Se in place of Si at the interface of C54-TiSi2(311) on Si(111), 1.3×10¹⁴ per cm² by r2SCAN meta-GGA (remark: the contact is strongly strained; an idealized interface; this method failed its lab check) → energy on the substitutional site in the interior of Si relative to the main interface site 2.00 eV, site energy when replacing a host atom in the third silicon atomic layer, with the main interface site taken as zero 1.05 eV, substitutional impurity energy in the second atomic plane of silicon, referenced to the principal interface site 0.18 eV, ΔE vs. main interface site (Si site, atomic layer 1 of Si) 0.65 eV, total-energy difference for the dopant on an Si site in the first atomic plane of C54-phase TiSi2, referenced to the main interface site 0.00 eV, −E_seg for a dopant on the Si site in bulk C54-TiSi2, with E_seg = E(main interface site) − E(bulk) 0.58 eV
Fm-3m TbTe(100) on P63/mmc Na3As(0001) by r2SCAN+rVV10 (remark: this method failed a lab check: work of separation) → work of separation per unit area 0.43 J m⁻²
R-3c Ti2O3(11-20) on Pna21 BeSiN2(100) by r2SCAN+rVV10 with HSE06 band edges (remark: this method failed a lab check: a barrier's change between two metals on one substrate) → E_c − E_F at the interface 3.13 eV, E_F − E_v at the interface 3.37 eV
AlP (110) contacted by VNi3 by r2SCAN with HSE06 band edges (remark: this method failed its lab check) → E_c − E_F at the interface 0.78 eV, E_F − E_v at the interface 1.47 eV
GaN (10-10) (P63mc) on top of MgTi2O5 (110) (Cmcm) by r2SCAN+rVV10 → work of separation per unit area 1.77 J m⁻², shortest distance across the interface 1.92 Å, interface dipole potential 0.05 eV
V3Tl on top of ZrO2 by r2SCAN meta-GGA (remark: a learned potential made the glass; this method failed a lab check: effective work function on HfO₂) → eWF 4.129 eV
MgSe0.5S0.5–GaAs heterointerface on GaAs(110) by HSE06 + SOC → barrier height for holes going from the first layer to the second layer -2.062 eV, computed band gap E_g of the first layer 3.843 eV, computed band gap E_g of the second layer 1.304 eV
4H-SiC with a Ga0.6Nb0.4O1.9 overlayer by r2SCAN with hybrid band edges (remark: a learned potential made the glass; this method failed a lab check: barrier for electrons) → conduction band offset (insulator relative to the semiconductor) -0.005 eV
Te_Si at the NiSi2(001)/Si(001) interface, 1.69 x 10^14 cm^-2 by r2SCAN meta-GGA (remark: the Fermi level reaches a band edge; a lone dopant may differ; an idealized interface; this method failed its lab check) → Schottky barrier height for electrons 0.02 eV, Schottky barrier height for holes 0.76 eV
ZnSnAs2 (I-42d) by r2SCAN meta-GGA (remark: a coarse k-mesh leaves it low) → high-frequency permittivity ε_∞ 12.3; vs observed: electronic permittivity = 13 (in the basal plane)
crystalline CuRh on top of HfO2, with 7 O/nm² at the interface by r2SCAN meta-GGA (remark: a learned potential made the glass; this method failed its lab check) → eWF 6.001 eV
Cmcm NiB(110) on P-3m1 Er2O2Se(01-11) by r2SCAN+rVV10 (remark: this method failed a lab check: work of separation) → work of separation per unit area 1.36 J m⁻²